Computed values

[r2SCAN] rhombohedral ordered Cd₀.₅Zn₀.₅SnO₃ [R3], cell parameters taken from CdZnGe₂O₆: harmonic mean of the directional hole effective masses = 1.692 m_e
[r2SCAN] trigonal Ga₂AlIn₃P₃As₃ [P31m], ordered P31m structure with 67% unlike-atom pairs: mean atomic volume = 24.2 Å³ per atom
[r2SCAN] trigonal Al₄Ir₂Ru₂Mo [P3m1], uniaxial strain ε = -1.5% along [0001]: DOS within ~0.2 eV of EF = 0.731 states/eV per atom
[LDA] rhombohedral ordered Cd₀.₅Zn₀.₅Se [R3m], under biaxial strain of +2% in the (0001) plane: lowest optical-branch frequency at the BZ center (negative for an imaginary mode) = 42.00 cm^-1
[PBEsol] monoclinic Ta₂SbVO₁₀ [Pm]: effective mass of electrons = 0.83 m_e
[Buckingham (force field)] rutile TiO₂, uniaxial [100] strain of +2%, laterally clamped: strain-induced change in total energy = 3.956 meV atom⁻¹, uniaxial stress (tension positive) = 6.172 GPa
[r2SCAN] HfGeO4 [C2/m]: effective mass of electrons = 0.49 m_e
[rVV10] orthorhombic NaInS [Pma2]: theoretical density = 3.383 g cm⁻³, nearest-neighbor distance averaged over all atoms = 2.640 Å, cell parameter a = 7.727 Å, unit-cell edge length b = 4.306 Å, lattice constant c = 10.02 Å, ⟨dNN⟩ (Na site, 2-fold coordination) = 2.769 Å
[PBEsol] rhombohedral ordered K₀.₅Li₀.₅NbO₃ [R3m], under biaxial strain of +0.8% in the (0001) plane (remark: doubtful): harmonic mean of the directional hole effective masses = 2.068 m_e
[PBEsol] rhombohedral ordered ZnS₀.₆Se₀.₄ [R3m]: harmonic mean of the directional hole effective masses = 0.336 m_e
[PW91] wurtzite SiC: relative energy vs. the sphalerite-type polymorph = 3.27 meV atom⁻¹
[HSE03] hexagonal GaNaS₂ [P6̄m2]: calculated band gap = 0.00 eV
[PET-OMat-S (machine-learned potential)] rhombohedral ordered Hf₀.₅Ti₀.₅C [R3̄m], under biaxial strain of -1.5% in the (0001) plane: mean atomic volume = 11.2 Å³ per atom
[SCAN] tetragonal BiAgCs₂IBr₅ [I4mm]: calculated band gap = 1.16 eV
[Stillinger-Weber (force field)] trigonal ordered Cd₀.₅Hg₀.₅Se [P3m1], under biaxial strain of -0.5% in the (0001) plane: strain-induced change in total energy = 0.452 meV atom⁻¹, direction-averaged in-plane stress σip (positive for tension) = -0.514 GPa
[MACE-MPA-0 (machine-learned potential)] NbSiC2 [P63mc]: single-crystal elastic constant C44 = 53.93 GPa
[SevenNet-l3i5 (machine-learned potential)] tetragonal LiInO [P4/mmm], under biaxial strain of -2.25% in the (001) plane (remark: without LO-TO splitting): highest-frequency Γ mode without LO–TO splitting = 473 cm^-1
[PBE+U] Ba2InCoO5 [Imma]: net magnetization = 0.00 μB per atom
[rigid-ion Morse (force field)] orthorhombic SnTi₂Ba₃O₉ [Cmmm] (remark: without LO-TO splitting): highest-frequency Γ mode without LO–TO splitting = 696 cm^-1
[GW (G₀W₀@PBE)] rock-salt CdS [Fm3̄m]: calculated band gap = 0.98 eV; vs observed: CdS (hexagonal, P63mc): band gap 2.42 eV
[SevenNet-l3i5 (machine-learned potential)] monoclinic Sn₂In₂Cu [C2/c], under biaxial strain of -0.5% in the (100) plane: strain-induced change in total energy = 0.189 meV atom⁻¹, direction-averaged in-plane stress σip (positive for tension) = -0.245 GPa
[MS2] cubic ordered Mg₀.₅Zn₀.₅Al₂O₄ [F4̄3m]: calculated direct gap Eg,dir = 4.753 eV
[r2SCAN] hexagonal AlInZn₂O₅ [P6₃/mmc]: cell parameter a = 3.249 Å, lattice constant c = 22.34 Å, theoretical density = 5.732 g cm⁻³, nearest-neighbor distance averaged over all atoms = 1.947 Å, shortest Al–neighbor distance in the first coordination shell = 1.876 Å, distance from aluminum to the furthest atom in its first coordination sphere = 1.878 Å; vs observed: a = 3.295, c = 22.56 Å ((1,2)-type)
[WC] SnTiS₄, freestanding sheet (remark: doubtful): work function = 6.40 eV
[LDA] V₃GeSe₈, freestanding sheet, ε_biax = +1.2% in plane: calculated band gap = 0.00 eV
[MACE-MPA-0 (machine-learned potential)] hexagonal AlCrTiC [P6̄m2], ordered P3m1 structure with 0% unlike-atom pairs: mean atomic volume = 12.5 Å³ per atom
[PBE] orthorhombic PdCo₂Fe₃ [Cmmm], cell parameters taken from Fe₃Co₂Ni: net magnetization = 2.04 μB per atom
[r2SCAN] rhombohedral Mn₁₀Ba₃O₁₇ [R3̄m]: net magnetization = 1.40 μB per atom
[LDA] Ta3As5 [Pmmm], at 12 GPa: DOS within ~0.2 eV of EF = 0.513 states/eV per atom
[PBE] rhombohedral BiLi₆CsO₆ [R3̄m]: bulk elastic modulus = 78 GPa
[PBE+D4] Hg2PCl [P3m1], on the lattice of Cd2PCl: lowest optical-branch frequency at the BZ center (negative for an imaginary mode) = 13.06 cm^-1
[PBE] Ag3Cu3Sn2 [Amm2], -1% biaxial strain in the (010) plane (remark: doubtful): strain-induced change in total energy = 0.930 meV atom⁻¹